Calculated properties

the reaction Rh(acac)3* → Rh(CH3C(O)CHC(CH2)O)(acac)2* + H* on Rh(211) precovered with 5.6 O per nm², 1.78 nm² cell, acac: acetylacetonate | harmonic transition-state theory on rev-vdW-DF2 (remark: this method missed its lab check on clean surfaces' barriers; may be too fast, as any rise to the separated fragments isn't counted) | log10 k_fwd (s⁻¹) at 200 °C 7.9 | log10 k_fwd (s⁻¹) at 300 °C 8.7 | log10 k_fwd (s⁻¹) at 400 °C 9.2
reaction Ir(Me-amd)(CO)2* → Ir(CO)2* + Me-amd* on Ir(111) precovered with 7.4 Si per nm², 1.61 nm² cell, Me-amd: N,N'-dimethylacetamidinate | harmonic transition-state theory on RPBE//rev-vdW-DF2 (remark: the surface itself rearranges; the barrier may be far too high, as the path may not begin at the reactant's lowest pose; the path may rise further; only an estimate, as no saddle converged; may be too fast, as any rise to the separated fragments isn't counted) | log10 k_fwd (s⁻¹) at 200 °C 1.2 | log10 k_fwd (s⁻¹) at 300 °C 3.3 | log10 k_fwd (s⁻¹) at 400 °C 4.9
cyclo[C(C(CH)(CH3))CHCHC(CH3)(O)CHCH](ads) → cyclo[C(C(CH)(CH3))CCHC(CH3)(O)CHCH](ads) + H(ads) on Ru(10-11) | harmonic transition-state theory on optB88-vdW//rev-vdW-DF2 (remark: the same calculation in rev-vdW-DF2 missed its lab check on barriers) | log10 k_fwd (s⁻¹) at 200 °C 9.7 | log10 k_fwd (s⁻¹) at 300 °C 10.3 | log10 k_fwd (s⁻¹) at 400 °C 10.7 | log10 kb (s⁻¹ per site, unit coverages) at 300 °C 6.4